DFT results

r2SCAN+rVV10 gives CH6LiN5O5 in P21/c an energy offset between the first and second valence bands of 0.00 eV.
r²SCAN predicts that Fe6Pd12Cu in R-3 has an electron occupation of the 3d subshell per iron atom of 6.4, a DOS-weighted average of E − EF over occupied Fe 3d states of -3.57 eV, an electron occupation of the 4d subshell per palladium atom of 9.3, a DOS-weighted average of E − EF over occupied Pd 4d states of -3.15 eV, an electron occupation of the 3d subshell per copper atom of 9.8 and a DOS-weighted average of E − EF over occupied Cu 3d states of -2.23 eV.